When Rb2WBr2Cl4 (space group I4/mmm, #139) is calculated with r2SCAN+U+rVV10, the distance to the next valence band of its spin is 0.00 eV. When orthorhombic GaCmO$_3$ (space group Pnma) is calculated with r2SCAN, the distance to the next valence band of its spin is 0.00 eV. When orthorhombic FePCl$_8$ (space group Pbcm) is calculated with r2SCAN+U+rVV10, the distance to the next valence band of its spin is 0.00 eV. When monoclinic Cs$_2$Fe$_2$Br$_7$ (space group Cm) is calculated with r2SCAN+U+rVV10, the distance to the next valence band of its spin is 0.56 eV and the distance to the valence top of the other spin is 0.37 eV. We ran r2SCAN+rVV10 on TlAg2RuCl6 (space group R-3, #148) and found that its distance to the next valence band of its spin is 0.06 eV. When CsTlPuSe3 (space group P21/m) is calculated with r2SCAN+rVV10, the distance to the next valence band of its spin is 0.05 eV. We ran r2SCAN+U+rVV10 on rhombohedral Li$_2$SnVBr$_6$ (space group R3) and found that its distance to the next valence band of its spin is 0.02 eV. When KCo2Se2 (space group I4/mmm) is calculated with r2SCAN, the distance to the next valence band of its spin is 0.09 eV.